Task: estimate the r²SCAN+rVV10 result for manganese disulfide (space group Pnnm).
Answer: magnetization M 1.0 Bohr magnetons per atom

Task: estimate the r²SCAN+rVV10 result for CuNiFeKrS4 (space group P21/m).
Answer: largest atom-resolved magnetic moment 2.64 μ_B, magnetic polarization J 0.00 T, absolute value of the spin polarization at EF 0.00 % and E(lowest non-FM order) − E(FM) -63 meV per magnetic atom

Q: What does r2SCAN give for NaZnBi6 (space group C2/m)?
A: The ρ is 8.48 g/cm³, the energy above the lowest-energy combination of other phases is 18 meV atom⁻¹, the E_coh is 2.12 eV atom⁻¹ and the total DOS at the Fermi energy is 0.12 per eV per atom.

Q: What does r²SCAN+rVV10 give for Ni3V5Te8 (space group Pm)?
A: The E_form is -0.4 eV atom⁻¹.

Q: What does r2SCAN give for Au2RuMoO6 (space group P3) (remark: the magnetic order is undecided)?
A: The magnetization M is 0.1 Bohr magnetons per atom.

Q: What does r2SCAN give for Be2AlO2N (space group R3m)?
A: The shear modulus of elasticity is 189 GPa and the Young's modulus E is 448 GPa.

Task: estimate the r2SCAN result for YNiHfN3 (space group Cmcm).
Answer: ρ 8.74 g/cm³, E_coh 6.28 eV atom⁻¹ and total DOS at the Fermi energy 0.066 per eV per atom

Task: estimate the r2SCAN result for gallium arsenide.
Answer: shear modulus of elasticity 48 GPa and Young's modulus E 117 GPa
As measured, it has a shear modulus of 47 GPa (polycrystal, 298 K) and a Young's modulus of 117 GPa.

Q: What does r2SCAN give for Hf2Sn4Nb2O13 (space group P1)?
A: The average volume per atom is 15 Å³ per atom.

Task: estimate the r²SCAN+rVV10 result for NaBiTc2O6 (space group Pmn2_1).
Answer: largest atom-resolved magnetic moment 1.52 μ_B, magnetic polarization J 0.00 T and E(lowest non-FM order) − E(FM) -241 meV per magnetic atom

Task: estimate the r2SCAN result for VSn (space group P6/mmm).
Answer: largest atom-resolved magnetic moment 1.76 μ_B, magnetic polarization J 0.12 T, absolute value of the spin polarization at EF 12 % and E(lowest non-FM order) − E(FM) -95 meV per magnetic atom

Q: What does r2SCAN give for LiCoNi2 (space group Fm-3m)?
A: The ρ is 7.04 g/cm³, the E_coh is 3.79 eV atom⁻¹ and the total DOS at the Fermi energy is 1.596 per eV per atom.

Q: What does r²SCAN+U give for AlWO4 (space group P-1)?
A: The shear modulus of elasticity is 144 GPa and the Young's modulus E is 362 GPa.

Q: What does rev-vdW-DF2 give for ordered GeSe0.5S0.5 (space group Pnma)?
A: The average volume per atom is 22 Å³ per atom.

Q: What does an optimally tuned hybrid (PBE-based) give for Ni2In-type calcium fluoride?
A: The theoretical optimally tuned hybrid-functional separation between the lowest direct gap and the fundamental gap is 0.00 eV, the tuned percentage of short-range HF exchange is 43.3 % and the mean-square spread of the Wannier orbital chosen for optimal tuning is 0.64 Å².

Task: estimate the r²SCAN+U+rVV10 result for Fe8O9(OH)6 (space group C2/m).
Answer: magnetization M 0.0 Bohr magnetons per atom

Q: What does r2SCAN give for MoIrAl3 (space group R-3m)?
A: The E_form is -0.6 eV atom⁻¹.

Q: What does a learned potential, on a structure that the potential relaxed and DFT didn't give for IrO2H (space group Pmn2_1)?
A: The MLIP-relaxed volume (no DFT relaxation) is 8.35 Å³ per atom, the MLIP formation energy (MLIP-relaxed structure, no DFT relaxation) is -0.846 eV atom⁻¹ and the MLP-predicted formation energy with respect to competing phases for a structure relaxed by the MLP only, without DFT is 69 meV atom⁻¹.

Task: estimate the r2SCAN result for Zr2TaCu2C3 (space group I4/mmm).
Answer: magnetization M 0.0 Bohr magnetons per atom

Q: What does r²SCAN+rVV10 give for CuTiO2(TeO3) (space group P-1)?
A: The E_form is -1.8 eV atom⁻¹.

Task: estimate the r2SCAN result for Ti2NiGe2 (space group C2/m) (remark: the magnetic order is undecided).
Answer: magnetization M 0.0 Bohr magnetons per atom

Task: estimate the r2SCAN result for Cu2TcF6 (space group P-31m).
Answer: E_form -1.9 eV atom⁻¹

Task: estimate the r²SCAN+rVV10 result for PdCrSe3 (space group R-3).
Answer: ρ 6.47 g/cm³, E_coh 3.80 eV atom⁻¹ and total DOS at the Fermi energy 0.431 per eV per atom

Q: What does r²SCAN+rVV10 give for V5Si4O13F2 (space group P1)?
A: The average volume per atom is 12 Å³ per atom.

Task: estimate the r²SCAN+rVV10 result for Mg2(BO3)(OH) (space group Pna2_1).
Answer: ρ 2.96 g/cm³, energy above the lowest-energy combination of other phases 41 meV atom⁻¹ and E_coh 5.53 eV atom⁻¹

Q: What does PBEsol give for HfNbFe3Al (space group R3m)?
A: The ρ is 9.43 g/cm³, the energy above the lowest-energy combination of other phases is 45 meV atom⁻¹ and the total DOS at the Fermi energy is 0.67 per eV per atom.

Q: What does r²SCAN+U give for MgNiZrO4 (space group P2/c) (remark: the magnetic order is undecided)?
A: The magnetization M is 0.2 Bohr magnetons per atom.

Task: estimate the r2SCAN result for InWO3 (space group P-1) (no spin).
Answer: E_form -1.8 eV atom⁻¹

Q: What does HSE06+D3 give for K3Cu4Te4 (space group P6_3/mmc)?
A: The magnetization M is 0.0 Bohr magnetons per atom.

Q: What does r2SCAN give for Au2MoO6(201) surface (space group P4_2/mnm)?
A: The E_vac − E_VBM is 6.9 eV.

Task: estimate the r²SCAN+U+rVV10 result for FeAs2O4 (space group P42/mbc).
Answer: E_form -1.4 eV atom⁻¹

Q: What does r²SCAN+U+rVV10 give for Co2B6O9ClF2(NO3) (space group R-3) (remark: the magnetic order is undecided)?
A: The largest atom-resolved magnetic moment is 2.65 μ_B, the magnetic polarization J is 0.29 T and the E(lowest non-FM order) − E(FM) is 0.0 meV per magnetic atom.